DFT results

formula & space group & case & theory & remark & surface energy σ [J/m2] \\
\hline
triclinic La8PtUTa6O32 & P1 & (011) surface plane & r²SCAN & may be polar & 1.2 \\
BaRh2Bi2 & P21/m & (10-1) surface & r2SCAN+rVV10 & - & 1.0 \\
orthorhombic Lu2Th(CN2)5 & Pmmm & (010) surface plane & r²SCAN & - & 0.6 \\
orthorhombic perovskite SrTcO3 & Pnma & (001) surface plane & r²SCAN & - & 1.6 \\
rhombohedral SrCaTeSe & R3m & (10-17) surface plane & r2SCAN+rVV10 & - & 0.7 \\
orthorhombic LaCdAsSe & Pmmn & (101) surface plane & r2SCAN+rVV10 & - & 0.8 \\
triclinic chromium protactinium oxide CrPa2O8 & P-1 & (110) surface plane, spin-restricted & r²SCAN & - & 0.4 \\
Nb4Pt4In3Ga & I-42m & (101) surface & r2SCAN+rVV10 & - & 2.2 \\
orthorhombic iron cobalt boride FeCo2B & Pnma & (210) surface plane & r²SCAN & - & 2.7 \\
Ca4MgTe5 & R-3m & (01-12) surface & r2SCAN+rVV10 & - & 0.6 \\
Hf9W4Se & P63/mmc & (11-20) surface & r²SCAN & - & 1.9 \\
In14AlSb3As12 & P1 & (001) surface & r²SCAN & may be polar & 0.7 \\
cubic Mg-In-Al compound Mg13In4Al12 & I-43m & (110) surface plane & r²SCAN & - & 0.7 \\
rhombohedral calcium nitride Ca2N & R-3m & (0001) surface plane & r2SCAN+rVV10 & - & 0.6 \\
monoclinic nickel telluride NiTe3 & C2/m & (100) surface plane, spin-restricted & r2SCAN+rVV10 & - & 0.3 \\
orthorhombic CsTa9W4GaBi4 & Pmmm & (001) surface plane & r²SCAN & - & 0.2 \\